At the LAK on r2SCAN geometries level, an O atom (bonded to 4 In; 3.90 Å from the defect) at interstitial H (charge +1; as a hydroxyl; nearest metals In at 2.6 Å, In at 2.6 Å, In at 3.0 Å, In at 3.1 Å and In at 3.2 Å) in In-Ga-Zn oxide (amorphous, 10:1:1 metal atomic ratio) (remark: such values missed their lab check; a learned potential made the glass; includes a lasting rearrangement of the glass) shows a quadrupole coupling C_Q of ¹⁷O of -3.64 MHz.

According to r2SCAN+rVV10, (0001)-oriented wurtzite AlN between short-circuited oxygen-terminated IrO2(101) electrodes (8 cation planes thick, rutile IrO2 strained to fit the film, single domain, planes counted from the interface that the polarization points away from) (remark: not checked against measurements; an electrode reconstructed; an interface reacted) has a mean cation Bader charge in cation plane 1 of 2.42 e, a mean cation Bader charge in cation plane 2 of 2.40 e, a mean cation Bader charge in cation plane 3 of 2.40 e, a mean cation Bader charge in cation plane 4 of 2.40 e, a mean cation Bader charge in cation plane 5 of 2.40 e and a mean cation Bader charge in cation plane 6 of 2.40 e.

According to PBE0-D3(BJ)/SMD//B3LYP-D4 with no outer waters, the aqueous equilibrium [MoO3F(OH)]²⁻ + HF ⇌ [MoO3F2(H2O)]²⁻ (remark: not checked against measurements, and ωB97M-V/SMD's mean absolute error on binding constants is 8.1 log units) has a log10 of the equilibrium constant at 25 °C of 3.8.

At the r2SCAN meta-GGA level, a Ga atom (neighbours O at 1.80, 1.83 and 1.86 Å; H at 1.65 Å; nearest metal Ga at 2.89 Å; 1.61 Å from the defect) at an O vacancy holding one H (charge -1; as H on metal; the missing O was bonded to 1 In and 2 Ga; nearest metals Ga at 1.6 Å, Ga at 2.2 Å, In at 2.5 Å, Ga at 2.7 Å and Ga at 3.5 Å) in In-Ga-Zn oxide (amorphous, 2:3:1 metal atomic ratio) (remark: not checked against measurements; a learned potential made the glass; it may ionize in a larger cell; metals trap two of the electrons, and in HSE06 such forms are almost never as stable as charge +1; without the cell's charged background, about 0.2 eV higher per unit of positive charge; with the core hole its sign may differ) shows an initial-state Ga 1s binding-energy shift (relative to its element's mean in the defect-free film) of 0.20 eV and an initial-state Ga 1s binding-energy shift (relative to the same atom without the defect) of 0.22 eV.

At the r2SCAN ΔSCF on r2SCAN+rVV10 geometries level, a C atom (in CHO2; bonded to H and 2 O) of reacted HCOOH (split into CHO2 (on Zr) and H (on O)) on hydroxylated m-ZrO2(-111) at a bridging OH coverage of 4.5 nm⁻² (adsorbate coverage of 0.75 per nm²) (remark: not checked against measurements; other products may be lower; less sure, as electrons probably drifted into a level that the hole pulls down) shows a core-level C 1s binding-energy shift (relative to C bonded to H and 2 O in gaseous HCOOH) of -2.15 eV and a final-state (screening) part of the C 1s shift (relative to C bonded to H and 2 O in gaseous HCOOH) of -2.27 eV.

According to r2SCAN+rVV10, Co_3 on the (101) surface of α-cristobalite SiO2 bearing 4.9 F atoms per nm² (putative global minimum, unreacted with the surface) (remark: this method missed its lab check; rests on an intact structure that is metastable against reacting with the surface; the flat form isn't level; the reference is hcp Co, though this method puts fcc lower) has an energy per atom relative to the bulk metal of 3.07 eV.

According to HSE06 hybrid DFT, N-doped amorphous In-Ga-O (one N_O, In:Ga = 3:1) (at the position of a host O atom formerly bound to In (2.14 Å), In (2.19 Å) and In (2.28 Å)) (remark: a learned potential made the glass; not checked against measurements, and a related check on crystals missed; one site in one model) has a reaction energy of filling the O vacancy (negative if favourable) (from ½N2, charge 0 when empty and -1 when filled, Fermi level at the conduction band minimum) of 0.94 eV and a reaction energy of filling the O vacancy (negative if favourable) (from ½N2, charge +2 when empty and -1 when filled, Fermi level at the conduction band minimum) of 1.25 eV.

According to PBE0-D3(BJ)//ωB97X-D3(BJ), the dissociative attachment process e + CoFCl2 → F⁻ + CoCl2 in the gas phase (remark: not checked against measurements) has a thermochemical threshold energy at 0 K of -0.37 eV.

According to optB88-vdW//r2SCAN+rVV10, HfCl4 adsorbed on a full inhibitor layer of butylphosphonic acid (bound by BuPO3H2 + OH* → PC4H10O3* + H2O; 5.4 per nm²) on a-Al2O3 (7.2 OH/nm²) (1.11 nm² supercell) (remark: not checked against measurements; one patch of a glass that a learned potential made; the reference layer relaxed to a lower form; the slab has a lower form) has a molecular adsorption energy (negative if bound) of -0.56 eV.

At the r2SCAN+rVV10 level, the 180° domain wall on (100) in polar orthorhombic (Pca21) Hf0.75Zr0.25O2 (with the tetragonal pattern kept and the polar layers in register, cations ordered with one Zr in each 12-atom cell) shows a mean bond length of Zr (inside a domain) of 2.159 Å, a mean bond length of Hf (inside a domain) of 2.144 Å, a mean bond length of Zr (at the wall) of 2.152 Å, a mean bond length of Hf (at the wall) of 2.140 Å, a mean bond length of Zr (at the moving wall's transition state) of 2.164 Å and a mean bond length of Hf (at the moving wall's transition state) of 2.148 Å.

According to DFT (PBEsol), wurtzite-structure Al0.67Sc0.33N with 12.5% of its cation sites occupied by La (stress-free, Al26Sc16La6N48 SQS supercell, one configuration) has a static permittivity perpendicular to c (at fixed strain) of 12.72 and a static permittivity along c (at fixed strain) of 16.94.

At the HSE06 hybrid DFT level, the point defect B_Be in alpha-BeO (in the q = +1 charge state) shows an on-site force constant of B (softest direction) of 29.4 eV/Å², an on-site force constant of B (intermediate direction) of 30.2 eV/Å² and an on-site force constant of B (stiffest direction) of 30.2 eV/Å².